Simulation summary

We ran r2SCAN meta-GGA on trigonal LiLaNi2Pb2 [#164] (spin-restricted) and found that its volume is 21 Å^3/atom.

When the (001) tetragonal Ti2TaTl surface [#123] is calculated with r2SCAN meta-GGA (remark: on the Ti side of (001), O next to Ti, H to Ta and Ti), the r²SCAN co-adsorption energy of adjacent H2O fragments is -2.92 eV.

When tetragonal WAl [#129] is calculated with r2SCAN meta-GGA, the bulk modulus is 199 GPa.

We ran r2SCAN meta-GGA on monoclinic Mg16Cr7AsN24 [#6] and found that its calculated electronic band gap is 0.3 eV.

We ran r2SCAN meta-GGA on tetragonal ordered Sn0.5Ge0.25Si0.25 [#122] and found that its ΔHf is 0.1 eV atom⁻¹.

When bismuth-site magnesium in monoclinic BiSb7Te12 [#12] is calculated with the study of a defect (r2SCAN+rVV10, against HSE06's band edges), the defect formation energy (DFE) with EF at the center of the band gap, under defect-favoring growth conditions is -0.23 eV.

We ran r2SCAN+rVV10 on Y2Cu2Zn [Immm] and found that its crystal density is 6.38 g/cc, its decomposition energy ΔEd (compound minus competing phases) is 21 meV per atom, its cohesive energy Ec is 4.00 eV atom⁻¹ and its electronic DOS g(EF) is 0.65 per eV per atom.

We ran r2SCAN meta-GGA on tetragonal ZrNbN [#129] and found that its crystal density is 7.59 g/cc, its decomposition energy ΔEd (compound minus competing phases) is 41 meV per atom and its electronic DOS g(EF) is 0.46 per eV per atom.

We ran r2SCAN+rVV10 on the (100) surface of Li2CdSiTe4 [I-4] and found that its ionization energy (IE) calculated with a semilocal XC functional is 5.49 eV and its semilocal EA is 3.49 eV.

When tetragonal Cu7Ag2 [#139] is calculated with r2SCAN meta-GGA, the bulk modulus is 141 GPa.

When chalcopyrite BeGeAs2 (temperature: 300, carriers: electrons, doping: 19) is calculated with r2SCAN meta-GGA, the AMSET electron mobility along the second-best axis at room temperature is 765 cm² V⁻¹ s⁻¹, the relative contribution of polar optical phonons to electron scattering in the pure crystal at room temperature is 94 %, the polar optical phonon scattering rate of electrons in the pure crystal at room temperature is 6.7 per ps, the electron mobility at n = 10¹⁹ cm⁻³ and 300 K (AMSET) is 245 cm² V⁻¹ s⁻¹, the electrical conductivity at an electron concentration of 10¹⁹ cm⁻³ and 300 K (AMSET) is 392 S/cm and the peak n-type thermoelectric power factor S²σ at room temperature along the most favorable axis, from AMSET is 35.3 μW/(cm K²).

When the (010) surface plane of liberite (Li2BeSiO4) is calculated with band alignment in G0W0 (on r2SCAN's bands), the E_vac − E_VBM at the G0W0 level is 9.19 eV and the depth of the G0W0 conduction band minimum below the vacuum level at the most stable surface is -0.66 eV.

We ran r2SCAN meta-GGA on the (01-12) trigonal Ti3Tc2Pd surface [#164] and found that its surface energy σ is 2.6 J/m2.

When triclinic Sr5Mo2N7 [#2] is calculated with HSE06 hybrid DFT, the calculated smallest direct gap is 2.11 eV and the calculated Eg^SOC is 2.08 eV.

When rhombohedral RbNdS2 [#166] is calculated with r2SCAN+rVV10 (remark: 4f moments left out), the magnetization M is 0.0 μB/atom.

We ran r2SCAN+rVV10 on rhombohedral TlAgO2 [#166] and found that its bulk modulus is 110 GPa.

We ran r2SCAN, of the electrons alone, at long wavelengths on pyrochlore Lu2Sn2O7 and found that its birefringence Δn is 0.000 and its refractive index is 2.015.

When the (010) orthorhombic FeCo6Al5 surface [#65] is calculated with r2SCAN meta-GGA, the non-dissociative NH3 adsorption energy with the r2SCAN functional is -0.63 eV.

When tetragonal Tl2Hg5Te8 [#119] is calculated with r2SCAN+rVV10, the modulus of rigidity (G) is 12 GPa and the E-modulus is 32 GPa.

We ran r2SCAN+rVV10 on tetragonal CaSnSe2 [#141] and found that its calculated electronic band gap is 0.8 eV.

We ran HSE06 hybrid DFT on Y3InO6 [Ia-3] and found that its volume is 14 Å^3/atom.

We ran r2SCAN meta-GGA on Ni4Si [I4/m] and found that its volume is 10 Å^3/atom.

We ran the study of a defect in HSE06 (with r2SCAN's lattice and size correction) on K on Ba's site in Ba2Ta2O7 [Cmcm] and found that its HSE06 donor charge transition level below the conduction band minimum is 3.26 eV, its defect acceptor ionization energy EA − EV calculated with HSE06 is 1.22 eV and its deepest defect transition level measured from the nearer of the VBM and CBM (HSE06) is 1.22 eV.

When monoclinic Tl2Mg3Cl8 [#12] is calculated with r2SCAN+rVV10, the bulk modulus is 27 GPa.

When the (30-31) hexagonal YAgSn surface [#189] is calculated with r2SCAN meta-GGA, the surface energy σ is 1.2 J/m2.

We ran r2SCAN meta-GGA on the (10-14) rhombohedral ScTaC2 surface [#166] and found that its surface energy σ is 1.6 J/m2.

When triclinic V2SiO5 [#2] is calculated with HSE06 hybrid DFT, the calculated smallest direct gap is 3.01 eV, the crystal density is 4.20 g/cc and the decomposition energy ΔEd (compound minus competing phases) is 24 meV per atom.

When orthorhombic Ca3PbSe4 [#47] is calculated with r2SCAN meta-GGA (remark: no self-trapped carrier was found), the stabilisation energy of the self-trapped hole relative to the delocalised hole is 0.00 eV.

We ran r2SCAN meta-GGA on a neutral zirconium vacancy defect in trigonal ZrTiInN [#164] and found that its change in total cell magnetization due to one vacancy is 0.00 μB.

When monoclinic ScTi4N6 [#12] (rich: N) is calculated with r2SCAN meta-GGA, the γ (most stable face and termination, N-rich limit) is 1.03 J/m2 and the Φ (lowest-energy face, lowest-energy termination, N-rich limit) is 3.27 eV.

When monoclinic Mg2PdGa3 [#8] is calculated with r2SCAN meta-GGA, the modulus of rigidity (G) is 25 GPa and the E-modulus is 67 GPa.

We ran r2SCAN+rVV10 on an interstitial carbon atom in rhombohedral Hf2Te3 [#148] and found that its binding energy (BE) of one additional C atom is -1.42 eV, its ΔV_rel(C_i) is 15.2 Å3 and its total magnetic moment of the cell with one extra C atom relative to the pristine cell is 0.00 μB.